According to r2SCAN meta-GGA, CrTaP (Pnma, orthorhombic) has a root-mean-square displacement of Ta along one axis at 0 K of 0.028 Å, a root-mean-square displacement of Cr along one axis at 0 K of 0.036 Å and a root-mean-square displacement of P along one axis at 0 K of 0.041 Å.